First-principles data

According to HSE06, In7 N2 P2 Sb3 (R3m) has a N(E) within ~0.4 eV of EF of 0.096 states/eV per atom. According to r2SCAN, Au3 Mg1 Pd3 (P63/m) has a N(E) within ~0.4 eV of EF of 0.296 states/eV per atom. At the r2SCAN level, the neutral point defect Ru_La in La1 Ru2 Y1 Zn1 (Imm2) (supercell of 30 atoms) shows a N(E) within ~0.4 eV of EF of 0.702 states/eV per atom. According to PBEsol, Pd2 W1 (I4/mmm) has a N(E) within ~0.4 eV of EF of 0.718 states/eV per atom, a Voigt–Reuss–Hill shear modulus of 104.3 GPa, a Hill-averaged Young's modulus of 273.8 GPa, a second-order elastic constant C11 of 436.9 GPa, a second-order elastic constant C12 of 114.8 GPa and a second-order elastic constant C13 of 181.1 GPa. According to HSE06, C6 Hf1 Ta5 (P-3m1) has a N(E) within ~0.4 eV of EF of 0.251 states/eV per atom. According to TASK, the point defect Re_Mo in Cr1 Mo2 (P-3m1) (substituted fraction x = 1/18) (remark: doubtful) has a N(E) within ~0.4 eV of EF of 0.689 states/eV per atom. At the BEEF-vdW level, the neutral point defect V_Se (site 2 of 3) in Cu3 Sb1 Se4 (Pmn21) (supercell of 32 atoms) shows a N(E) within ~0.4 eV of EF of 0.351 states/eV per atom. At the N12 level, the neutral point defect v_S (next to 2 Mo and 1 V) in a sheet of Mo1 S4 V1 (supercell of 36 atoms) shows a N(E) within ~0.4 eV of EF of 0.463 states/eV per atom. At the HSE06 level, the point defect Lu_Y (next to 2 Sb, 1 Sn and 3 Te) in Sb3 Sn1 Te4 Y8 (R-3m) (dopant: Lu, 12.5%) shows a N(E) within ~0.4 eV of EF of 0.302 states/eV per atom. According to r2SCAN, the point defect Y_La (site 3 of 5) in Al1 In3 La12 (P4/mmm) (substituted fraction x = 1/24) has a N(E) within ~0.4 eV of EF of 1.164 states/eV per atom. According to r2SCAN+rVV10, the point defect Ti_Sn in romarchite (stannous oxide) (substituted fraction x = 1/16) has a N(E) within ~0.4 eV of EF of 0.136 states/eV per atom, a spin polarisation of the electronic states near the Fermi level of 7.88 %, a total spin moment per cell of 0.934 Bohr magnetons and a largest single-site spin moment (m_max) of 0.455 Bohr magnetons. At the HSE06 level, the neutral point defect V_C (site 2 of 3) in C1 Hf1 N1 Zr1 (P3m1) (supercell of 36 atoms) shows a N(E) within ~0.4 eV of EF of 0.210 states/eV per atom.